First-principles data

compound, space group, case, method, result
Fe2Si, P63/mmc, -, DFT (PBEsol), density of states N(E) averaged over approximately E_F ± 0.2 eV 0.986 states/eV per atom; spin polarisation of the electronic states near the Fermi level -38.25 %; highest spin magnetic moment among all atomic sites 2.027 μB
ordered MnS₀.₈Se₀.₂, Cm, -, DFT (PBEsol), density of states N(E) averaged over approximately E_F ± 0.2 eV 0.620 states/eV per atom; spin polarisation of the electronic states near the Fermi level -34.65 %; highest spin magnetic moment among all atomic sites 4.192 μB
tetragonal WSi2, I4/mmm, -1.2% biaxial strain in the (001) plane, WC, density of states N(E) averaged over approximately E_F ± 0.2 eV 0.089 states/eV per atom; elastic strain energy 6.448 meV per atom; average in-plane stress (tensile positive) -6.567 GPa
nickel cobalt silicide NiCo₂Si₂, P3m1, -, DFT (LDA), density of states N(E) averaged over approximately E_F ± 0.2 eV 0.721 states/eV per atom
rock-salt HfN, -, -3% uniaxial strain along [001], DFT (PBEsol), density of states N(E) averaged over approximately E_F ± 0.2 eV 0.287 states/eV per atom; mean carrier speed at the Fermi energy 11.19 10⁵ m/s; elastic strain energy 22.23 meV per atom; uniaxial normal stress (compression negative) -21.11 GPa
lithium palladium iron oxide LiPd₂FeO₄, C2/m, "+3% biaxial strain in the (010) plane, other dimensions held", DFT (PBE), density of states N(E) averaged over approximately E_F ± 0.2 eV 0.485 states/eV per atom; spin polarisation of the electronic states near the Fermi level -22.61 %; highest spin magnetic moment among all atomic sites 1.992 μB; elastic strain energy 20.72 meV per atom; average in-plane stress (tensile positive) 9.973 GPa
ZrTaC2, R-3m, -, DFT (r2SCAN), density of states N(E) averaged over approximately E_F ± 0.2 eV 0.270 states/eV per atom; mean carrier speed at the Fermi energy 7.696 10⁵ m/s
intermetallic MnFeNi, P3m1, -, DFT (PBEsol), "density of states N(E) averaged over approximately E_F ± 0.2 eV 1.292 states/eV per atom; mean carrier speed at the Fermi energy 2.782 10⁵ m/s; ħω_p (directional average) 5.878 eV; in-plane Drude plasma frequency 6.723 eV; intraband plasma frequency ω_p (E ∥ c) 3.642 eV; product of resistivity and electron mean free path, averaged over directions 5.588 10⁻¹⁶ Ω m²"
potassium rubidium copper oxide KRbCu₂O₃, R3̄m, at 3 GPa, PBEsol+U, density of states N(E) averaged over approximately E_F ± 0.2 eV 0.482 states/eV per atom
ordered Cu₂Sb₀.₅As₀.₅, P4mm, -1% uniaxial strain along [100], DFT (PBEsol), density of states N(E) averaged over approximately E_F ± 0.2 eV 0.316 states/eV per atom; elastic strain energy 0.573 meV per atom; uniaxial normal stress (compression negative) -1.164 GPa
ordered Hf₀.₅Ti₀.₅Se₂, P3̄m1, +1% uniaxial strain along [11-20], DFT (LDA), density of states N(E) averaged over approximately E_F ± 0.2 eV 0.206 states/eV per atom
intermetallic Ti₆IrAu, Pm3̄, -, revTPSS, density of states N(E) averaged over approximately E_F ± 0.2 eV 1.203 states/eV per atom